Simulation summary

At the r²SCAN level, Al on C's site next to interstitial H in C in Fd-3m (charge 0, Cs symmetry, local vibrational mode: the 2nd highest of 2) shows a H→D isotope shift of the defect's harmonic vibrational frequency of -553.0 cm^-1, a H/D wavenumber ratio in the harmonic approximation on deuteration of the defect of 1.335 and a ¹²C→¹³C isotope shift of the harmonic frequency for one C atom 1.10 Å from the defect's H of -7.2 cm^-1.
At the GGA-PBEsol level, the band of the torsion of OH bonded to Si (one mode per cell) at the reacting site before the step O-SiHCl2* + H2O → O-SiHCl(OH)* + HCl (earlier: SiHCl3 binds at O-H and loses Cl as HCl) on amorphous SiO$_{2}$ with a surface OH density of 4.1 nm⁻² (1.5 nm² surface cell) (remark: not checked against measurements; one small patch, and a learned potential made the glass; less sure, as it couples to atoms that were held; rough, from few k-points) shows an IR intensity per cell summed over both in-plane directions of 79 km/mol.
According to optB88-vdW//r²SCAN+rVV10, the reaction Si-H* + HfCp2Cl2 → Si-Cl* + HfH(C5H5)2Cl (HfCp2Cl2 = dichlorobis(cyclopentadienyl)hafnium) on Si(100)-2×1:H, with a single H on every dimer atom (surface cell area 1.18 nm²) (remark: not checked against measurements) has a ΔE$_{rxn}$ (separated reactants → adsorbed products) of 0.10 eV, an E(separated products) − E(separated reactants) of 0.73 eV and a desorption energy of the gaseous by-product of 0.63 eV.
According to rev-vdW-DF2 on r²SCAN+rVV10 geometries, one HCl molecule in CH$_{2}$-bridged OSG (SiCOH) with CH$_{2}$ at 25% of the bridging sites (modeled as Si$_{32}$C$_{16}$O$_{48}$H$_{32}$) (deepest energy well in a single cell, centered 2.56 Å from the closest atom of the undisturbed matrix, with a closest contact of 1.74 Å between H and O) (remark: not checked against measurements; the glass is a bond-switching model) has an E(host + dissolved gas) − E(host) − E(free gas) of -0.45 eV.
According to RPBE//rev-vdW-DF2, the surface reaction CH$_{2}$CHCC_ads → CHCHCC_ads + H_ads on IrAl(110), Al/Ir termination has an E$_{TS}$ − E$_{IS}$, with the adsorbed reactant as initial state of 0.44 eV.
According to harmonic transition-state theory on r²SCAN+rVV10//rev-vdW-DF2, the reaction CHCHCHC* → CHCHC* + CH* on Ru(0001) (remark: the same calculation in rev-vdW-DF2 missed its lab check on barriers) has a log₁₀ of the forward rate constant k$_{f}$ (s⁻¹) at 200 °C of 4.0, a log₁₀ of the forward rate constant k$_{f}$ (s⁻¹) at 300 °C of 5.6, a log₁₀ of the forward rate constant k$_{f}$ (s⁻¹) at 400 °C of 6.7 and a base-10 logarithm of the per-site reverse rate constant in s⁻¹ at 300 °C and unit coverages of 4.1.
According to r²SCAN, an O atom (bonded to 1 In, 1 Ga and 2 Zn; 2.85 Å from the defect) at an O vacancy (charge +2; the missing O was bonded to 1 In, 1 Ga and 2 Zn; nearest metals Zn at 2.0 Å, Zn at 2.3 Å, In at 2.6 Å, Ga at 2.6 Å and In at 3.3 Å) in amorphous In-Ga-Zn oxide (In:Ga:Zn = 3:1:2) (remark: such values missed their lab check; a learned potential made the glass) has a ¹⁷O QCC (C_Q) of -2.94 MHz and an electric-field-gradient (EFG) asymmetry η of 0.27.
According to optB88-vdW//rev-vdW-DF2, CHOH* → COH* + H* on the Si-terminated TaSi$_{2}$(10$\bar{1}$2) surface (remark: not checked against measurements; the surface itself rearranges) has a ΔE$_{rxn}$ (species adsorbed separately) of 0.06 eV.
At the r²SCAN-D4//ωB97X-D3(BJ) level, O atom elimination from MoOBr$_{2}$ upon gas-phase electron capture to leave the MoBr$_{2}$⁻ anion (remark: not checked against measurements) shows a thermodynamic energy threshold E$_{thr}$ at 0 K of 4.22 eV.
According to r²SCAN+rVV10, the reaction Si-O + HF → Si-F + H-O of one molecule with one Si-O bond in amorphous phase of Al$_{2}$SiO$_{5}$ (at one 1.57 Å bond picked for a low transition state, with the attacked Si bonded to 4 O, and the leaving O to 1 Si and 1 Al at an angle of 121° to the bond, at the transition state) (remark: a learned potential made the glass; other bonds change too; the attacked bond doesn't fully break) has an attacked-Si Bader charge of 3.25 e, an AIM charge on the departing oxygen atom of -1.56 e, a Bader effective charge of the F atom originating from the molecule of -0.82 e and a Bader charge of the transferred hydrogen of 0.68 e.
At the r²SCAN-D4//ωB97X-D3(BJ) level, the gas-phase ligand-exchange reaction WF6 + AlCl3 → WClF5 + AlCl2F (remark: not checked against measurements; a lower saddle may exist) shows an enthalpy change at 298 K from the separated reactants to the singlet activated complex of step 2 of 2 of 29.5 kJ/mol.
According to PBEsol ΔSCF on r²SCAN geometries, substitutional tin on the aluminum site ($\mathrm{Sn_{Al}}$) in w-AlN (charge -1, atom: Al with 5 N at 1.95 to 2.04 Å, 4.7 Å from the defect) (remark: such values missed their lab check, which had only other elements) has an Al 2p core-level binding energy shift from the defect-free crystal of -0.70 eV.
According to r²SCAN, an O atom (bonded to 1 Ga and 2 Zn; 2.99 Å from the defect) at an O vacancy holding one H (charge +1; as H on metal; the missing O was bonded to 2 Ga and 1 Zn; nearest metals Ga at 1.7 Å, Ga at 1.8 Å, Zn at 3.4 Å, Ga at 3.9 Å and In at 3.9 Å) in low-density amorphous structure of InGaZnO$_{4}$ at 5.24 grams per cubic centimetre (remark: such values missed their lab check; a learned potential made the glass) has a ¹⁷O QCC (C_Q) of 4.67 MHz and an electric-field-gradient (EFG) asymmetry η of 0.47.
At the PBEsol ΔSCF on r²SCAN+rVV10 geometries level, a surface Ru atom (bonded to 6 Al and 4 Ru, and to 2 C of the adsorbate; 0.2 Å above the adsorbate-free surface's top heavy atom; one of 2 alike) beside intact adsorbed hexafluorobutadiene on bare, unpassivated (110) RuAl (θ = 1.00 nm⁻²) (remark: its lab check passed, but had no case like this; its calibration, in a metal, may not carry over; at best metastable, as a reacted form is lower) shows a Ru 3d5/2 BE (vs. E$_{F}$, one-point calibration to experiment) of 279.09 eV.
According to optB88-vdW//rev-vdW-DF2, the surface reaction Rh(CH$_{2}$CHCH$_{2}$)$_{3}$_ads → Rh(CH$_{2}$CHCH$_{2}$)$_{2}$_ads + CH$_{2}$CHCH$_{2}$_ads over Rh(211) (remark: the same calculation in rev-vdW-DF2 missed its lab check; it probably has a faster way to split; DFT didn't follow the whole path) has an E$_{TS}$ − E$_{IS}$, with the adsorbed reactant as initial state of 0.19 eV and a transition-state energy referenced to the vapor-phase reactant of -3.97 eV.
At the PBEsol on HSE06 geometries level, a vacancy of Ge in zinc-blende SiGe in F-43m (an ordered alloy, charge -3, spin 1/2, about C2v symmetry, nucleus: Ge with 4 Si at 2.41 to 2.56 Å, 2.56 Å from the atom with the most spin, mean of 2 alike) (remark: a lower, rearranged state exists; the state is in doubt) shows a site spin magnetisation (Voronoi-cell integration) of 0.065 electrons.